hydroxylated bixbyite Y2O3(111), with 3.1 bridging OH per nm², band of the antisymmetric Si-C stretch of CH3 bonded to Si (mixed with the rock of CH3 bonded to Si; 2 modes per cell) at the reacting site after the step O-H* + SiMe3(NMe2) → O-SiMe3* + HNMe2, 1.9 nm² cell; rev-vdW-DF2 (remark: the product may have lower forms); average length of the stretching bonds: 1.887 Å
CF4/Ir(100); detailed balance with unit sticking on r2SCAN+rVV10//rev-vdW-DF2 (remark: the same calculation in rev-vdW-DF2 missed its lab check on binding energies); common logarithm of the desorption rate coefficient k_des in s⁻¹ at 200 °C: 12.5; common logarithm of the desorption rate coefficient k_des in s⁻¹ at 300 °C: 12.7; common logarithm of the desorption rate coefficient k_des in s⁻¹ at 400 °C: 12.9